DFT results

We ran rev-vdW-DF2 on trigonal Hg1 Pb1 Sb2 Te5 in No. 156 and found that its ΔE$_f$ is -0.2 eV/atom.

When hexagonal Co1 Pd1 in No. 187 is calculated with PBE, the ΔE$_f$ is 0.1 eV/atom.

When monoclinic Hf3 Mo3 N8 Nb2 in No. 6 is calculated with rVV10 (remark: doubtful: it includes the strain energy of another functional's geometry), the ΔE$_f$ is -0.9 eV/atom.

We ran r²SCAN on trigonal Pb1 S2 Zn1 in No. 156 and found that its ΔE$_f$ is -0.7 eV/atom.

We ran PBEsol on tetragonal neodymium cuprate in No. 139 and found that its ΔE$_f$ is -2.7 eV/atom.

When PtPd3Si4 in R3 is calculated with MACE-MPA-0 (machine-learned potential), the ΔE$_f$ is -0.4 eV/atom.

We ran SevenNet-0 (machine-learned potential) on InPOF5 in C2/m and found that its ΔE$_f$ is -2.3 eV/atom.

When cubic Hf3 In1 N4 in No. 221 is calculated with PBEsol, the ΔE$_f$ is -1.2 eV/atom.

We ran r²SCAN on trigonal Ba3 O9 Pb1 Ta2 in No. 164 (remark: doubtful: it includes the strain energy of another functional's geometry) and found that its ΔE$_f$ is -3.0 eV/atom.

When hexagonal Ga3 In2 Ti3 in No. 187 is calculated with PET-OMat-S (machine-learned potential), the ΔE$_f$ is -0.2 eV/atom.

When AgCuNiBi in F-43m is calculated with PBEsol, the ΔE$_f$ is 0.3 eV/atom.

When NiAgCu2 in P4/mmm is calculated with MACE-MPA-0 (machine-learned potential), the ΔE$_f$ is 0.1 eV/atom.

We ran LDA on cubic Pt1 Zn2 in No. 225 (remark: doubtful: it includes the strain energy of another functional's geometry) and found that its ΔE$_f$ is -0.3 eV/atom.

We ran SCAN on tetragonal Ru1 Tl3 in No. 136 (remark: doubtful: it includes the strain energy of another functional's geometry) and found that its ΔE$_f$ is 0.2 eV/atom.

We ran r²SCAN on trigonal C2 Si1 W1 in No. 156 (remark: doubtful: it includes the strain energy of another functional's geometry) and found that its ΔE$_f$ is 0.2 eV/atom.

We ran r²SCAN on a nanosheet of Mo1 S10 Ti2 W2 and found that its ΔE$_f$ is -1.1 eV/atom.

We ran PBEsol on tetragonal La1 O8 Si2 Ta1 in No. 119 (remark: doubtful: it includes the strain energy of another functional's geometry) and found that its ΔE$_f$ is -2.9 eV/atom.

When trigonal Pb2 Se2 Sn1 Te1 in No. 164 is calculated with PBE, the ΔE$_f$ is -0.5 eV/atom.

We ran revPBE on ZrTi2CoSi4 in Pm and found that its ΔE$_f$ is -0.6 eV/atom.

We ran SevenNet-0 (machine-learned potential) on tetragonal Ge2 O6 Sn1 Zr1 in No. 107 and found that its ΔE$_f$ is -1.7 eV/atom.

We ran PBEsol on monoclinic Al4 Ni3 in No. 12 and found that its ΔE$_f$ is -0.4 eV/atom.

We ran SevenNet-l3i5 (machine-learned potential) on rhombohedral K1 Na1 Nb1 O6 Ta1 in No. 146 (remark: doubtful) and found that its ΔE$_f$ is -2.5 eV/atom.

We ran rev-vdW-DF2 on hexagonal Re1 S4 Ta1 in No. 187 and found that its ΔE$_f$ is -0.8 eV/atom.

When orthorhombic Br3 Cs2 F3 Pb2 in No. 25 is calculated with LDA (remark: doubtful: it includes the strain energy of another functional's geometry), the ΔE$_f$ is -2.0 eV/atom.

When cubic PZO in No. 221 is calculated with AM05 (remark: doubtful: it includes the strain energy of another functional's geometry), the ΔE$_f$ is -2.5 eV/atom.

When orthorhombic Ge5 Pb4 Si1 in No. 44 is calculated with r²SCAN, the ΔE$_f$ is 0.2 eV/atom.

When WMoSe4 in P-6m2 is calculated with LDA (remark: doubtful: it includes the strain energy of another functional's geometry), the ΔE$_f$ is -0.6 eV/atom.

When Cd3BN3 in P4/mmm is calculated with r²SCAN, the ΔE$_f$ is 0.1 eV/atom.

When tetragonal Al2 Nb1 Ru3 in No. 123 is calculated with BLYP (remark: doubtful: it includes the strain energy of another functional's geometry), the ΔE$_f$ is -0.6 eV/atom.

When tetragonal Co1 In2 in No. 139 is calculated with PBE, the ΔE$_f$ is 0.2 eV/atom.

When tetragonal Al1 La2 O6 Ru1 in No. 87 is calculated with r²SCAN (remark: doubtful: it includes the strain energy of another functional's geometry), the ΔE$_f$ is -3.0 eV/atom.

When trigonal Hf2 O6 Ti1 in No. 164 is calculated with PW91 (remark: doubtful: it includes the strain energy of another functional's geometry), the ΔE$_f$ is -3.3 eV/atom.